formula	system	method	remark	quadrupole coupling constant e²qQ/h for ⁵¹V [MHz]
magnesium oxide	substitutional vanadium on the Mg site, charge +1, spin 1, about D4h symmetry, nucleus: V with 6 O at 2.02 to 2.08 Å, part of the defect and with the most spin	DD-PBE0 on HSE06 geometries	not checked against measurements	8.85
zinc oxide	substitutional vanadium on the Zn site, charge +1, spin 1, about C3v symmetry, nucleus: V with 4 O at 1.91 to 1.92 Å, part of the defect and with the most spin	r2SCAN on HSE06 geometries	not checked against measurements	-0.10